Calculated properties

initially clean Mo(110) with 28.6 H atoms added per nm², recoil ejection of H from the surface, outermost H atom with 1 H-Mo bond to the surface, 2.838 eV recoil along the outward surface normal, 0.84 nm² cell, 0 K, single trajectory / r2SCAN molecular dynamics / out-of-plane kinetic energy of the hydrogen atom at 2.45 fs 1.93 eV / out-of-plane kinetic energy of the hydrogen atom at 5.79 fs 0.79 eV / out-of-plane kinetic energy of the hydrogen atom at 10.91 fs 0.33 eV / out-of-plane kinetic energy of the hydrogen atom at 18.14 fs 0.16 eV / out-of-plane kinetic energy of the hydrogen atom at 28.68 fs 0.11 eV / out-of-plane kinetic energy of the hydrogen atom at 40.38 fs 0.09 eV